Compound, Symmetry, System, Theory, Remark, Result
monoclinic HfO2, P2_1/c, "Sn_Hf-S_O pair, charge +2, on the O site with 3 Hf at 2.04 to 2.14 Å", r2SCAN meta-GGA, "such values missed their lab check, which had only other elements; the frozen core may make Hf's shifts 10 to 20% too large", "initial-state Hf 4f ΔBE referenced to the defect-free host (1 atom, distance to defect center 2.5 Å, algebraic minimum over 2 nonequivalent sites at that distance) 0.45 eV; initial-state chemical shift of the hafnium 4f binding energy, referenced to the perfect lattice, for the atom with the higher value of 2 distinct kinds lying 2.5 Å from the centre of the defect 0.54 eV; initial-state shift in Hf 4f core-electron binding energy (ΔCEBE) from its perfect-crystal value, for a single atom 3.9 Å from the defect center 0.53 eV"
clean Mo(110), -, "band of the up-and-down vibration of H bonded to three Mo (mixed with the in-plane vibration of H bonded to three Mo; one mode per cell) at the reacting site after the step aniline → NHPh* + H* (aniline dissociates at a bond to H), 1.1 nm² cell", rev-vdW-DF2, such values missed their lab check in r2SCAN+rVV10; the product may have lower forms, ω_harm 1134 cm-1
zinc-blende GaP, F-43m, "vacancy of Ga next to interstitial H, charge -1, spin 1/2, about Cs symmetry, nucleus: Ga with 4 P at 2.35 to 2.38 Å, 2.35 Å from the atom with the most spin", r2SCAN on HSE06 geometries, the isotropic part lacks core polarization; in a test radical the isotropic part was over 25% off the all-electron value, A_iso(⁶⁹Ga) -46.0 MHz; anisotropic part (A∥ − a_iso)/2 of the ⁶⁹Ga hyperfine interaction -1.49 MHz
splitting of RhCl(PF3)2* into RhCl(PF3)* and PF3* on the (211) face of rhodium with preadsorbed chlorine at 5.6 × 10¹⁴ cm⁻², -, 1.78 nm² cell, harmonic transition-state theory on rev-vdW-DF2, "this method missed its lab check on clean surfaces' barriers; may be too fast, as any rise to the separated fragments isn't counted", "log10(sr) at 300 °C, with sr the reactive sticking coefficient without blocking by the layer 0.0"